Simulation summary

tetragonal HfW₂CrN₂ [P4mm, tetragonal], constrained to the TiW₂CrN₂ lattice
functional: r2SCAN
mean nearest-neighbor separation: 2.098 angstrom
average nearest-neighbor distance at the 5-coordinate Hf site: 2.162 angstrom

tetragonal LiNbPt₂ [P4/mmm, tetragonal], +2% biaxial strain parallel to (001), zero out-of-plane strain
functional: r2SCAN
mean nearest-neighbor separation: 2.672 angstrom
shortest bond length from Li to its first coordination sphere: 2.630 angstrom
longest center-to-vertex distance in the Li coordination polyhedron: 2.935 angstrom

monoclinic Hg₄Te₂SSe [Cm, monoclinic], constrained to the Cd₄Te₂SSe lattice
functional: PBEsol
mean nearest-neighbor separation: 2.644 angstrom
average nearest-neighbor distance at the 4-coordinate Hg site: 2.702 angstrom

orthorhombic In₄AlP₃Sb₂ [Imm2, orthorhombic], constrained to the Ga₄AlP₃Sb₂ lattice
functional: r2SCAN
mean nearest-neighbor separation: 2.451 angstrom
average nearest-neighbor distance at the 4-coordinate In site: 2.507 angstrom

GeSiO4 [Cmmm], on the lattice of SnSiO4
functional: HSE06
mean nearest-neighbor separation: 1.883 angstrom
average nearest-neighbor distance at the 6-coordinate Ge site: 1.962 angstrom

rhombohedral Ga₅Al₂P₄Sb₃ [R3m, rhombohedral], +2.4% biaxial strain parallel to (101̄0), zero out-of-plane strain
functional: r2SCAN
mean nearest-neighbor separation: 2.469 angstrom
shortest bond length from Sb to its first coordination sphere: 2.601 angstrom
longest center-to-vertex distance in the Sb coordination polyhedron: 2.719 angstrom

rhombohedral InB₄N₂As₃ [R3m, rhombohedral], constrained to the InB₄N₂P₃ lattice
functional: r²SCAN+rVV10
mean nearest-neighbor separation: 1.840 angstrom
average distance from the As site to its first coordination shell: 1.932 angstrom

cubic perovskite BaNbO₃ [Pm3̄m, cubic], +1% biaxial strain parallel to (111), zero out-of-plane strain
functional: r2SCAN
mean nearest-neighbor separation: 2.232 angstrom
shortest bond length from Nb to its first coordination sphere: 2.063 angstrom
longest center-to-vertex distance in the Nb coordination polyhedron: 2.063 angstrom